abstraction reaction SiH(CH3)3 + OH → SiH(CH2)(CH3)2 + H2O in the gas phase by CCSD(T)//ωB97X-D3(BJ) (remark: the same calculation in ωB97M-V missed its lab check on activation energies) → H(TS) − H(separated reactants) at 298 K on the doublet (S = 1/2) surface 6.2 kJ mol⁻¹
α-cristobalite SiO2(101) with 4.9 single silanols per nm², reaction O-Ta(NMe2)4* + H2O → O-Ta(NMe2)3(OH)* + HNMe2 (co-reactant's ligand exchange; following O-H* + Ta(NMe2)5 → O-Ta(NMe2)4* + HNMe2; the grafted Ta is bonded to one O of the surface), 1.63 nm² cell by r²SCAN+rVV10 → Bader atomic charge Q(Ta) of the reacting atom in the transition-state structure 2.79 e, Bader atomic charge Q(N) of the reacting atom in the transition-state structure -1.23 e, Bader atomic charge Q(O) of the reacting atom in the transition-state structure -1.27 e, Bader atomic charge Q(H) of the reacting atom in the transition-state structure 0.58 e